Relaxed structures from a DFT study of Si on Ga's site next to Si on Ga's site in GaP (F-43m)

They can include metastable forms, forms that only their symmetry keeps from distorting, and reference structures, such as a clean host or a free molecule. Many lattices were held, and may come from another functional. Learned potentials proposed many of the starting structures, and made any amorphous part.

A supercell with the defect (30 Ga, 32 P and 2 Si atoms, charge +1, net moment 1 μB), relaxed in r2SCAN:
64
Lattice="0 0 10.9039 0 10.9039 0 -10.9039 0 0" pbc="T T T"
Si -5.411 5.472 0.037
Ga -0.01 5.457 0.002
Ga -8.169 8.18 0.028
P -9.515 1.388 1.338
P -6.762 4.148 1.328
P -4.087 1.362 1.364
P -1.382 4.094 1.351
P -9.548 6.818 1.363
P -4.15 6.825 1.365
P -1.365 9.539 1.361
P -6.816 9.561 1.363
Ga -8.19 0.009 2.717
Ga -2.722 -0.001 2.727
Ga -10.901 2.731 2.718
Ga -5.434 2.729 2.722
Ga -8.174 5.483 2.724
Ga -2.735 5.455 2.72
Ga -0.005 8.184 2.729
Ga -5.462 8.204 2.755
P -6.815 1.363 4.069
P -1.366 1.365 4.092
P -9.519 4.089 4.089
P -4.087 4.091 4.087
P -6.818 6.812 4.111
P -1.365 6.813 4.087
P -9.541 9.542 4.088
P -4.085 9.543 4.087
Ga -2.722 8.185 5.445
Ga -5.462 10.875 5.426
Ga -0.006 10.902 5.446
Ga -8.168 2.698 5.45
Ga -2.738 2.73 5.45
Ga -5.435 5.446 5.456
Ga 0.001 5.443 5.46
Ga -8.194 8.173 5.458
P -9.548 1.363 6.812
P -4.15 1.361 6.805
P -1.385 4.083 6.829
P -9.517 6.789 6.841
P -4.091 6.822 6.808
P -6.818 9.519 6.818
P -1.365 9.542 6.816
P -6.753 4.018 6.861
Ga -8.174 0.002 8.147
Ga -2.735 0.006 8.175
Si -5.411 2.689 8.158
Ga -0.01 2.724 8.173
Ga -8.14 5.415 8.215
Ga -2.759 5.457 8.173
Ga -5.435 8.174 8.184
Ga 0 8.17 8.187
P -6.762 1.399 9.482
P -1.382 1.375 9.535
P -9.554 4.092 9.538
P -4.222 4.094 9.536
P -1.385 6.801 9.547
P -9.519 9.541 9.541
P -4.087 9.543 9.539
P -6.753 6.769 9.611
Ga -10.9 0.008 10.898
Ga -5.434 0.004 10.901
Ga -2.754 2.731 10.899
Ga -8.148 2.768 10.862
Ga -2.737 8.18 10.9

A supercell with the defect (30 Ga, 32 P and 2 Si atoms, charge +1, net moment 1 μB), relaxed in HSE06:
64
Lattice="0 0 10.9039 0 10.9039 0 -10.9039 0 0" pbc="T T T"
Si -5.411 5.473 0.036
Ga -0.009 5.457 0.003
Ga -8.169 8.178 0.028
P -9.514 1.389 1.337
P -6.759 4.152 1.323
P -4.088 1.362 1.364
P -1.383 4.094 1.35
P -9.548 6.818 1.363
P -4.151 6.823 1.363
P -1.366 9.538 1.361
P -6.816 9.561 1.361
Ga -8.189 0.008 2.717
Ga -10.9 2.731 2.718
Ga -5.434 2.731 2.721
Ga -8.172 5.483 2.723
Ga -2.736 5.454 2.72
Ga -0.005 8.183 2.729
Ga -2.723 10.903 2.727
Ga -5.463 8.203 2.754
P -6.816 1.365 4.068
P -1.366 1.365 4.091
P -9.518 4.089 4.089
P -4.088 4.09 4.087
P -6.817 6.811 4.111
P -1.367 6.813 4.087
P -9.541 9.542 4.088
P -4.085 9.543 4.087
Ga -2.723 8.184 5.447
Ga -5.464 10.877 5.427
Ga -0.005 10.901 5.447
Ga -8.168 2.698 5.452
Ga -2.737 2.73 5.452
Ga -10.902 5.444 5.459
Ga -5.435 5.444 5.458
Ga -8.192 8.172 5.457
P -9.548 1.363 6.812
P -4.151 1.363 6.807
P -1.384 4.084 6.829
P -9.515 6.789 6.84
P -4.092 6.821 6.81
P -6.817 9.519 6.818
P -1.367 9.543 6.817
P -6.752 4.017 6.863
Ga -8.173 0.002 8.147
Ga -2.736 0.006 8.176
Si -5.411 2.69 8.157
Ga -0.009 2.723 8.173
Ga -8.139 5.414 8.216
Ga -2.76 5.454 8.175
Ga -10.902 8.17 8.186
Ga -5.435 8.173 8.186
P -6.759 1.403 9.478
P -1.383 1.376 9.536
P -9.554 4.092 9.538
P -4.228 4.093 9.537
P -1.384 6.801 9.546
P -9.518 9.541 9.541
P -4.088 9.543 9.54
P -6.752 6.767 9.614
Ga -10.901 0.008 10.899
Ga -5.434 0.006 10.899
Ga -2.756 2.731 10.899
Ga -8.146 2.769 10.861
Ga -2.737 8.178 10.9

A supercell with the defect (30 Ga, 32 P and 2 Si atoms, charge +1, net moment 1 μB), relaxed in PBEsol:
64
Lattice="0 0 10.9039 0 10.9039 0 -10.9039 0 0" pbc="T T T"
Ga -2.746 2.726 0
Si -5.42 5.465 0.034
Ga -0.011 5.457 0.002
Ga -8.169 8.179 0.028
P -9.516 1.386 1.34
P -6.77 4.141 1.331
P -4.087 1.361 1.365
P -1.379 4.093 1.353
P -9.551 6.819 1.362
P -4.143 6.821 1.358
P -1.366 9.538 1.362
P -6.815 9.559 1.363
Ga -8.187 0.007 2.719
Ga -10.898 2.728 2.721
Ga -5.435 2.728 2.722
Ga -8.177 5.484 2.723
Ga -2.733 5.452 2.72
Ga -0.006 8.184 2.729
Ga -2.722 10.902 2.728
Ga -5.461 8.198 2.751
P -6.815 1.363 4.071
P -1.366 1.364 4.092
P -9.519 4.089 4.089
P -4.088 4.091 4.087
P -6.818 6.812 4.108
P -1.367 6.814 4.087
P -9.541 9.543 4.088
P -4.086 9.543 4.087
Ga -2.734 2.734 5.45
Ga -2.721 8.185 5.445
Ga -5.461 10.879 5.431
Ga -0.006 10.901 5.447
Ga -8.169 2.698 5.451
Ga -10.901 5.444 5.458
Ga -5.436 5.446 5.455
Ga -8.192 8.174 5.456
P -9.55 1.365 6.811
P -4.143 1.368 6.81
P -1.381 4.085 6.827
P -9.518 6.793 6.837
P -4.092 6.823 6.807
P -6.818 9.521 6.818
P -1.367 9.543 6.816
P -6.759 4.025 6.858
Ga -8.177 0.003 8.147
Ga -2.733 0.006 8.178
Si -5.42 2.692 8.165
Ga -0.01 2.724 8.173
Ga -8.145 5.417 8.213
Ga -2.752 5.462 8.168
Ga -10.901 8.172 8.185
Ga -5.436 8.175 8.184
P -6.77 1.395 9.489
P -1.378 1.373 9.537
P -9.557 4.094 9.537
P -4.205 4.094 9.536
P -1.381 6.803 9.545
P -9.519 9.541 9.541
P -4.088 9.543 9.539
P -6.76 6.772 9.605
Ga -10.898 0.005 10.902
Ga -5.435 0.003 10.902
Ga -8.156 2.767 10.863
Ga -2.734 8.18 10.896

A supercell with the defect (30 Ga, 32 P and 2 Si atoms, charge +1, net moment 1 μB), relaxed in RPBE:
64
Lattice="0 0 10.9039 0 10.9039 0 -10.9039 0 0" pbc="T T T"
Si -5.413 5.466 0.036
Ga -0.011 5.457 0.002
Ga -8.168 8.178 0.027
P -9.513 1.39 1.336
P -6.761 4.15 1.324
P -4.087 1.362 1.364
P -1.381 4.093 1.351
P -9.55 6.819 1.362
P -4.151 6.819 1.357
P -1.366 9.538 1.361
P -6.815 9.56 1.362
Ga -8.19 0.009 2.717
Ga -2.723 0 2.726
Ga -10.899 2.73 2.719
Ga -5.436 2.73 2.72
Ga -8.175 5.483 2.722
Ga -2.735 5.455 2.718
Ga -0.006 8.184 2.729
Ga -5.463 8.2 2.753
P -6.815 1.364 4.07
P -1.366 1.365 4.092
P -9.518 4.089 4.089
P -4.088 4.091 4.086
P -6.818 6.81 4.111
P -1.366 6.813 4.087
P -9.541 9.542 4.088
P -4.085 9.544 4.086
Ga -2.722 8.185 5.445
Ga -5.463 10.877 5.43
Ga -0.006 10.901 5.446
Ga -8.168 2.699 5.452
Ga -2.737 2.732 5.451
Ga -10.902 5.444 5.46
Ga -5.437 5.443 5.458
Ga -8.194 8.173 5.457
P -9.55 1.364 6.811
P -4.151 1.369 6.811
P -1.384 4.085 6.829
P -9.514 6.788 6.842
P -4.093 6.822 6.808
P -6.818 9.519 6.82
P -1.366 9.543 6.817
P -6.749 4.014 6.865
Ga -8.175 0.004 8.147
Ga -2.735 0.008 8.175
Si -5.412 2.69 8.164
Ga -0.01 2.724 8.173
Ga -8.136 5.414 8.216
Ga -2.759 5.457 8.173
Ga -10.902 8.17 8.186
Ga -5.437 8.172 8.187
P -6.761 1.402 9.48
P -1.381 1.375 9.537
P -9.556 4.094 9.536
P -4.224 4.095 9.535
P -1.384 6.801 9.545
P -9.518 9.541 9.541
P -4.088 9.544 9.539
P -6.75 6.765 9.616
Ga -10.899 0.007 10.9
Ga -5.436 0.006 10.9
Ga -2.754 2.732 10.898
Ga -8.148 2.77 10.86
Ga -2.737 8.179 10.898
